First-principles data

Compound, Case, Theory, Remark, Result
decomposition of adsorbed BHN(C(CH₃)(NCH₃))(CH₃) to adsorbed BN(C(CH₃)(NCH₃))(CH₃) and adsorbed H over Ru(101̄1), -, optB88-vdW//rev-vdW-DF2, not checked against measurements, reaction energy (each species adsorbed separately) -0.55 eV
Cu diffusion along the Σ3(111)[11̄0] symmetric tilt GB in fcc Rh, -, DFT-PBEsol, the same calculation in r2SCAN missed its lab check, energy of the substitutional Cu above the most stable state of Cu there 0.00 eV; energy of the pair of substitutional Cu and a vacancy on Rh sites above the most stable state of Cu there 1.85 eV
amorphous In-Ga-Zn oxide (In:Ga:Zn = 2:1:3), "Ga atom (neighbours O at 1.82, 1.85, 1.85 and 1.90 Å; nearest metal Zn at 2.89 Å; 4.85 Å from the defect) at an O vacancy with one H 3.0 Å away (charge 0; as H on metal; the missing O was bonded to 2 In and 2 Zn; the metals nearest to the vacant site are In at 1.8 Å, Zn at 2.1 Å, Zn at 2.1 Å, Zn at 2.5 Å and Zn at 3.4 Å)", LAK on r²SCAN geometries, not checked against measurements; a learned potential made the glass; the structure isn't a minimum in HSE06; the isotropic part lacks core polarization; this form is never the stable one in HSE06, isotropic ⁶⁹Ga hyperfine coupling 45.9 MHz; principal ⁶⁹Ga hyperfine value (smallest in size) 43.7 MHz; principal ⁶⁹Ga hyperfine value (middle in size) 44.0 MHz; principal ⁶⁹Ga hyperfine value (largest in size) 49.8 MHz
amorphous In-Ga-Zn oxide (In:Ga:Zn = 4:1:1), "O atom (neighbours Ga at 1.86 Å (which has 4 O), Zn at 1.96 Å (4 O), In at 2.07 Å (5 O)), defect-free, quenched sample 7", LAK ΔSCF on r²SCAN geometries, not checked against measurements; a learned potential made the glass, core-level O 1s binding-energy shift (relative to its element's mean in the defect-free film) 0.37 eV
Ga₂O₃ in the amorphous state, "Ga atom (with a share of the trapped electrons; neighbours O at 1.85, 1.90 and 1.93 Å; nearest metal Ga at 2.47 Å; 3.62 Å from the defect) at interstitial H (charge -1; as a hydroxyl; nearest metals Ga at 2.4 Å, Ga at 2.4 Å, Ga at 2.6 Å, Ga at 2.6 Å and Ga at 2.6 Å)", LAK on r²SCAN geometries, such values missed their lab check; a learned potential made the glass; metals trap two of the electrons; includes a lasting rearrangement of the glass, quadrupole coupling C_Q of ⁷¹Ga -22.4 MHz; field-gradient asymmetry η 0.71
"HfO₂(1̄11) (monoclinic), bare then modified, O ⟶ 2 Br at 3.1 nm⁻²", "recoil ejection of Hf from the surface, outward kick perpendicular to the surface on the Hf atom (5 Hf-O plus 2 Hf-Br surface bonds, 2.43 Å below the top atom), 1.31 nm² supercell at 0 K", HSE06 on r²SCAN geometries, not checked against measurements, frozen-atom removal energy (to take neutral Hf far away with every atom frozen) 23.46 eV
clean InAs(110) slab, "band of the C-H stretch of CH3 bonded to N (the lower in wavenumber of 2 such; one mode per cell) at the reacting site after the step SiMe3(NMe2) → SiMe3* + NMe2*, simulation cell of 1.6 nm²", rev-vdW-DF2, the product may have lower forms, harmonic wavenumber 2810 cm-1
clean (111) surface of copper, "C atom (bonded to H, 2 C and Sc, and to Cu of the surface) of intact adsorbed ScCp3, adsorbed at an areal density of 1.14/nm²", RPBE ΔSCF on r²SCAN+rVV10 geometries, "its lab check passed, but had no case like this; partly dissociated, with a bond stretched by over 18%", "core-level C 1s binding energy (from the Fermi level, calibrated to one measured line) 284.12 eV"
a-SiCN:H with 21 at.% H (modeled as Si₄₆N₃₂C₂₆H₂₈), "reaction Si-H + H2 → Si-H + H2 of one molecule with one Si-H bond, one site selected for low TS energy, d(Si–H) = 1.47 Å, attacked Si with 1 H, 2 N and 1 C neighbors, leaving H with 1 Si", r²SCAN+rVV10, "this method missed its lab check on reaction energies; the glass is a bond-switching model; this glass's gap and easiest reactions may be those of defects; an exchange, so it measures only a rearrangement of the glass", "free energy of reaction (each gas at 1 bar, with the by-product removed to the gas, 25 °C) 0.00 eV; free energy of reaction (each gas at 1 bar, with the by-product removed to the gas, 400 °C) 0.00 eV; free energy of reaction (each gas at 1 bar, with the by-product removed to the gas, 900 °C) 0.00 eV"
H interstitial near the m-ZrO₂(001)/a-SiO₂ interface, "in a-SiO₂, 1.5 Å from interface 1, bonded to 1 O when q = +1 and to 1 Si when q = -1, E_F − E_VBM(m-ZrO₂) = 0, H₂ molecular reference", DFT (r2SCAN), one site in one model; includes a wider rearrangement of the stack; not converged with the cell's size; its depth differs with its charge; not checked against measurements, formation energy (charge +1) -3.18 eV
gas-phase insertion Pt(CH3)3Cp + SiF2 → Pt(SiF2CH3)(CH3)2Cp, -, transition-state theory with Eckart tunneling on ωB97M-V//ωB97X-D3(BJ), this method missed its lab check on rates; spin-contaminated; may be far slower at low pressure, "log10 of the rate constant in cm³ molecule⁻¹ s⁻¹ (100 °C, high-pressure limit) -29.7; log10 of the rate constant in cm³ molecule⁻¹ s⁻¹ (200 °C, high-pressure limit) -26.5; log10 of the rate constant in cm³ molecule⁻¹ s⁻¹ (300 °C, high-pressure limit) -24.5; log10 of the rate constant in cm³ molecule⁻¹ s⁻¹ (400 °C, high-pressure limit) -23.0"
amorphous oxide with a metal composition of In:Ga:Zn = 1:3:2, "O atom (bonded to 1 In and 2 Ga; 3.60 Å from the defect) at an O vacancy with one H 2.2 Å away (charge -1; as H on metal; the missing O was bonded to 3 Ga; the metals nearest to the vacant site are Ga at 1.6 Å, Ga at 1.6 Å, Ga at 2.5 Å, Ga at 3.2 Å and Ga at 3.3 Å)", DFT (r2SCAN), "not checked against measurements; a learned potential made the glass; metals trap two of the electrons, and in HSE06 such forms are almost never as stable as charge +1; without the cell's charged background, about 0.2 eV higher per unit of positive charge; with the core hole its sign may differ", initial-state O 1s binding-energy shift (relative to its element's mean in the defect-free film) 0.21 eV; initial-state O 1s binding-energy shift (relative to the same atom without the defect) 0.17 eV